compound, symmetry, functional, remark, result, observed
orthorhombic Nb3Mo2Rh, "Cmmm, no. 65", r2SCAN, -, calculated electronic band gap 0.00 eV, -
tetragonal BaRhSnGe, "P4/nmm, no. 129", r2SCAN, -, Ba 5p electron count per atom (filled states) 6.0; occupied Ba 5p band centre relative to EF -13.99 eV; Rh 4d electron count per atom (filled states) 8.4; occupied Rh 4d band centre relative to EF -2.84 eV; Sn 5s electron count per atom (filled states) 1.5; occupied Sn 5s band centre relative to EF -7.02 eV, -
orthorhombic V10Ge3Si3, "Fmm2, no. 42", r2SCAN, -, V 3d electron count per atom (filled states) 4.0; occupied V 3d band centre relative to EF -1.81 eV; Ge 4s electron count per atom (filled states) 1.3; occupied Ge 4s band centre relative to EF -9.80 eV; Ge 4p electron count per atom (filled states) 3.1; occupied Ge 4p band centre relative to EF -4.06 eV, -
CaY2Ag, P4mm, r2SCAN, -, imaginary part of the interband dielectric function at 3 eV 7.0; imaginary part of the interband dielectric function at 5 eV 3.6, -
monoclinic ZrAgAu6, "C2/m, no. 12", r2SCAN, -, imaginary part of the interband dielectric function at 0.5 eV 60; imaginary part of the interband dielectric function at 0.75 eV 43; imaginary part of the interband dielectric function at 1 eV 33; imaginary part of the interband dielectric function at 1.25 eV 31; imaginary part of the interband dielectric function at 1.5 eV 22; imaginary part of the interband dielectric function at 2 eV 18, -
Pt2SnSe6, C2/m, r2SCAN+rVV10, -, B/G 1.73; vl 3.09 km/s; transverse wave speed cT 1.77 km/s; average speed of sound 1.96 km/s; Debye temperature θD 204 K; minimal lattice thermal conductivity (k_min) 0.45 W/mK, -
C16H28O2S2Si4, P-1, r2SCAN+rVV10, -, atomic volume 10.4 Å³/atom, -
rhombohedral La2AuAl6Ge4, "R-3m, no. 166", r2SCAN, "metallic, and in good metals electrons carry most of the heat", B/G 1.74; vl 5.15 km/s; transverse wave speed cT 2.94 km/s; average speed of sound 3.26 km/s; Debye temperature θD 350 K; minimal lattice thermal conductivity (k_min) 0.79 W/mK, -
tetragonal SrMg8Zn4, "I4/mmm, no. 139", r2SCAN, -, hyperbolic bandwidth 0.00 eV; average imaginary part of the interband relative permittivity (800–2500 nm) 61, -
trigonal Mo3Te2Se4, "P3m1, no. 156", HSE06, -, calculated electronic band gap 0.87 eV, -
defect pyrochlore CsFe2F6, "Pnma, no. 62", r2SCAN+U, -, Cs 5p electron count per atom (filled states) 6.0; occupied Cs 5p band center relative to the valence band maximum -7.88 eV; Fe 3d electron count per atom (filled states) 5.8; occupied Fe 3d band center relative to the valence band maximum -5.49 eV; F 2p electron count per atom (filled states) 5.7; occupied F 2p band center relative to the valence band maximum -5.23 eV, -
monoclinic gold(III) chloride, "P2_1/c, no. 14", r2SCAN+rVV10, -, heat of formation -0.46 eV per atom, formation enthalpy = -118.4 kJ/mol (298 K)